PBEsol predicts that polar orthorhombic HfO2 (space group Pca2_1) with 6.25% of the cations replaced by La and 6.25% by V (stress-free, one Hf28La2V2O64 SQS, monodomain, 1 = long axis, 3 = polarization direction with fluorite as the nonpolar reference) (remark: not checked against measurements) has a piezoelectric coefficient e31 of -1.70 C/m², a piezoelectric coefficient e32 of -1.37 C/m², a piezoelectric coefficient e15 of 0.25 C/m² and a piezoelectric coefficient e24 of 0.86 C/m².
HSE06 predicts that polar orthorhombic (Pca21) Hf0.5Zr0.5O2 with Ag on 6.25% of the cation sites and compensating vacancies on 4.69% of the O sites (stress-free, one quasi-random Hf15Zr15Ag2O61 cell, single domain, axis 1 the long one and 3 along the polarization as counted from fluorite) (remark: not checked against measurements) has a piezoelectric coefficient e31 of 0.51 C/m², a piezoelectric coefficient e32 of -1.37 C/m², a piezoelectric coefficient e15 of 0.26 C/m² and a piezoelectric coefficient e24 of 0.79 C/m².